initially unpassivated TiN(100) with iodine adsorbed to an areal density of 11.2 atoms/nm² (periodic surface cell, 0.71 nm² in area) was studied in r2SCAN+rVV10 (remark: a rebuilt layer, which a real surface needn't reach; from a provisional projection), where its mean I-Ti ICOHP for added iodine bonded to 1 Ti equals -3.57 eV and its ICOBI-derived mean bond order of I–Ti bonds formed by added I having 1 Ti in the first coordination shell equals 1.02.